Computed values

formula, system, functional, bond length F-C [Å], height above the adsorbate-free surface's top heavy atom [Å]
bare Pt(111), "F atom (bonded to C; one of 6 alike) of intact adsorbed hexafluoroacetylacetone (enol), coverage 0.94 per nm²", r²SCAN+rVV10, 1.34, 3.1
clean monoclinic HfO2(-111) slab, "F atom (bonded to C; one of 2 alike) of intact adsorbed CHF3, adsorbed at an areal density of 0.76/nm²", r²SCAN+rVV10, 1.32, 3.0